| compound | symmetry | system | theory | calculated difference between the minimum direct and fundamental band gaps including spin–orbit coupling [eV] |
|---|---|---|---|---|
| In2BeAt4 | P2_1, monoclinic | gap: HSE06, wavelength: 589, thickness: 500 | HSE06 (with PBE's spin-orbit coupling added) | 0.04 |
| Mg3Be2Te5 | Cmc21 | gap: HSE06, wavelength: 589, thickness: 500 | HSE06 (with PBE's spin-orbit coupling added) | 0.09 |